Within r²SCAN on HSE06 geometries, Be on Ga's site next to a vacancy of Ga in β-Ga2O3 (C2/m) (charge -1, spin 1/2, on the Ga site with 4 O at a mean 1.84 Å and the Ga site with 6 O at a mean 2.00 Å, about C1 symmetry, nucleus: Ga with 4 O at 1.81 to 1.85 Å, 4.07 Å from the atom with the most spin) (remark: this charge is never the stable one; the ground state is unsure; the isotropic part lacks core polarization; in a test radical the isotropic part was over 25% off the all-electron value) is found to have an isotropic hf interaction constant a of ⁶⁹Ga of 5.94 MHz and an axial hyperfine coupling constant b of ⁶⁹Ga (with A∥ = a + 2b) of 1.02 MHz.
Within DD-PBE0 on HSE06 geometries, an interstitial fluorine atom complexed with a substitutional calcium impurity at the gallium site in gallium(III) nitride (charge -1, spin 1/2, about C1 symmetry, nucleus: Ga with 4 N at 1.95 to 2.04 Å and 1 F at 2.00 Å, 2.04 Å from the atom with the most spin) (remark: the isotropic part lacks core polarization) is found to have an isotropic hf interaction constant a of ⁶⁹Ga of -51.9 MHz and an axial hyperfine coupling constant b of ⁶⁹Ga (with A∥ = a + 2b) of -1.30 MHz.